Computed values

Crystal, Symmetry, System, Method, Remark, Result
Zn4TiW3O12, Cm, -, r²SCAN, -, bulk elastic modulus 185 GPa
BiMgAsIBr, R3m, -, HSE06+D3, -, atomic volume 29 Å3/atom
Cd4ZnTe5, R3m, -, HSE06+D3, -, net spin moment 0.0 Bohr magnetons per atom
La2ScZrN4, P2/m, -, "r²SCAN, harmonic", -, "lowest zone-center optical phonon frequency from r2SCAN (imaginary modes shown as negative) 86 1/cm; highest zone-centre mode frequency from r²SCAN, neglecting LO–TO splitting 561 1/cm; minimum r2SCAN phonon frequency at cell-doubling zone-boundary points (negative if imaginary) 74 1/cm; largest imaginary phonon frequency (r2SCAN, given as negative, 0 if none) 0 1/cm; highest phonon frequency calculated with r2SCAN 561 1/cm; average phonon frequency ⟨ω⟩ calculated with r2SCAN 280 1/cm"
Sr2TaN3, C2/c, -, HSE06, -, theoretical energy band gap 3.5 eV
GeTe2, P63mc, -, r²SCAN+rVV10, -, atomic volume 27 Å3/atom
ScAl3C3, Pnma, interstitial H, a hydrogen-like model (on r²SCAN's band mass), a hydrogen-like estimate, donor level below the CBM 0.01 eV; deepest defect level measured from the nearest band edge 0.01 eV
Ti9W11N20, Pm, -, r²SCAN, -, atomic volume 10 Å3/atom
CoOsO4, C2/m, -, r²SCAN, -, atomic volume 10 Å3/atom
Zn8PtTe7, F-43m, -, r²SCAN, -, net spin moment 0.0 Bohr magnetons per atom
Ba2Pb4(OH)2S5, R-3m, -, HSE06, -, theoretical energy band gap 1.4 eV
LiIrIn2, Fm-3m, -, r²SCAN+rVV10, -, G 45 GPa; Young's modulus E 120 GPa